Calculated properties

ScGeSbTe4 [Pnma, #62], temperature: 300
functional: r2SCAN meta-GGA
lattice thermal conductivity along c at 300 K by the Boltzmann equation in r2SCAN: 0.82 W/(m K)

SrLu2NiO5 [Pnma, #62]
functional: r2SCAN meta-GGA
largest atomic moment: 1.52 μB
magnetisation: 0.00 T
lead of parallel spins over the best other order: -4 meV per magnetic atom

LuMgHf2N4 [Imma, #74]
functional: DFT (PBEsol)
bulk modulus: 217 GPa

NaAs [Immm]
functional: r2SCAN meta-GGA
volume: 22.8 Å³ per atom

YBi7Mo4O24 [P1, #1]
functional: HSE06 hybrid DFT
calculated band gap: 3.26 eV

w-BN [P63mc]
functional: r2SCAN+rVV10
net magnetic moment: 0.00 μB per atom

Li2Sc2O [Fd-3m, #227]
functional: r2SCAN+rVV10
density: 1.91 g/cm³
energy above competing phases: 205 meV/atom
cohesive energy: 4.02 eV/atom
states at Fermi level: 0.84 per eV per atom

calciborite (CaB2O4)
functional: r2SCAN meta-GGA
calculated band gap: 6.69 eV

Mo5B6 [Cmmm]
functional: r2SCAN meta-GGA
shear modulus: 204 GPa
Young's modulus: 505 GPa

wurtzite ZnS [P63mc]
functional: r2SCAN meta-GGA
formation energy: -0.98 eV per atom
expt.: ZnS (F-43m): formation enthalpy -205.98 kJ/mol, or -1.0674 eV/atom (298 K, more stable of two crystalline forms)

MgZnSiO4 [Imma, #74]
functional: a fit to the RPA's screening (on r2SCAN's bands)
inverse range of the screening: 1.50 Å⁻¹

Gd2Ir3Zn [R-3m, #166]
functional: r2SCAN meta-GGA
largest atomic moment: 7.10 μB
magnetisation: 1.55 T
size of the spin polarisation at Fermi level: 2 %
lead of parallel spins over the best other order: 8 meV per magnetic atom

NiSc4N4 [I4/mmm, #139]
functional: r2SCAN meta-GGA
bulk modulus: 200 GPa

Sb2Te3 [C2/m, #12]
functional: phonons at Γ and the response to a field (r2SCAN+rVV10)
static permittivity, as AMSET was given it: 81.0
polar phonon's effective energy: 15 meV

TaV2Si6 [C222, #21]
functional: revTPSS
density: 6.36 g/cm³
states at Fermi level: 0.53 per eV per atom

CuAu-ordered InGaP2
functional: r2SCAN meta-GGA
calculated least direct gap: 1.36 eV
expt.: Ga0.5In0.5P (alloy, F-43m): band gap 1.9 eV (298 K, direct, random alloy (disordered Ga/In))